At the DFT (r2SCAN) level, a neutral Sr vacancy (site 2 of 2) in Sr3ScTi2O9 in P-3m1 (30-atom cell) shows an average outward movement of the atoms coordinating the defect site of 0.047 Å and a maximum atomic displacement in the host lattice of 0.131 Å. According to DFT (r2SCAN), the neutral lead vacancy (V_Pb) (next to 1 S and 5 Se) in Pb5SSe3Te in I4mm (30-atom host supercell) has an average outward movement of the atoms coordinating the defect site of 0.078 Å and a maximum atomic displacement in the host lattice of 0.219 Å. According to DFT (PBEsol), a neutral rhodium-on-cobalt antisite defect (Rh_Co) in RhCo2 in Fd-3m (24-atom host supercell) has an average outward movement of the atoms coordinating the defect site of 0.053 Å and a maximum atomic displacement in the host lattice of 0.059 Å. According to DFT (r2SCAN), a neutral Ag vacancy in Pd5Ag4 in I4/mmm (27-atom cell) has an average outward movement of the atoms coordinating the defect site of -0.034 Å and a maximum atomic displacement in the host lattice of 0.065 Å. At the DFT (r2SCAN) level, the neutral chromium vacancy (V_Cr) in Sr3Cr2O8 in R-3m (26-atom host supercell) (remark: doubtful: the cell, or its vacuum, may be too small for this result) shows an average outward movement of the atoms coordinating the defect site of 0.284 Å and a maximum atomic displacement in the host lattice of 0.325 Å. At the DFT (r2SCAN) level, the neutral carbon vacancy (V_C) (next to 1 Mo, 2 Ti and 3 Zr) in Zr2TiMoC4 in C2/m (32-atom host supercell) shows an average outward movement of the atoms coordinating the defect site of 0.115 Å and a maximum atomic displacement in the host lattice of 0.176 Å. According to DFT (r2SCAN), the neutral manganese vacancy (V_Mn) in manganese(II) tungstate in Cmcm (36-atom host supercell) (remark: not the ground state) has an average outward movement of the atoms coordinating the defect site of 0.437 Å and a maximum atomic displacement in the host lattice of 0.836 Å. At the DFT (r2SCAN) level, a neutral silicon-on-zinc antisite defect (Si_Zn) in ZnSi3O7 in Cc (44-atom host supercell) shows an average outward movement of the atoms coordinating the defect site of -0.023 Å and a maximum atomic displacement in the host lattice of 0.386 Å. According to DFT (PBEsol), the neutral cobalt vacancy (V_Co) (next to 6 Co, 4 Ga and 4 Ge) in Co3Ga2Ge in Cmmm (24-atom host supercell) has an average outward movement of the atoms coordinating the defect site of -0.019 Å and a maximum atomic displacement in the host lattice of 0.074 Å. According to DFT (r2SCAN), a neutral arsenic-on-antimony antisite defect (As_Sb) (4-fold site) in Sr2Cu4AsSb3 in P-4m2 (30-atom host supercell) has an average outward movement of the atoms coordinating the defect site of -0.132 Å and a maximum atomic displacement in the host lattice of 0.133 Å. According to DFT (r2SCAN), a neutral S vacancy (site 1 of 3) in CaPb4S5 in Immm (30-atom cell) has an average outward movement of the atoms coordinating the defect site of -0.047 Å and a maximum atomic displacement in the host lattice of 0.227 Å. At the DFT (r2SCAN) level, the neutral carbon vacancy (V_C) (next to 1 Ta and 5 Ti) in Ti5Ta3C4 in Cm (24-atom host supercell) shows an average outward movement of the atoms coordinating the defect site of 0.025 Å and a maximum atomic displacement in the host lattice of 0.121 Å.